GGA-PBE gives the (10-10) face of wurtzite magnesium telluride [P6₃mc] (film thickness 4.0 Å) an ionisation energy of 5.74 eV.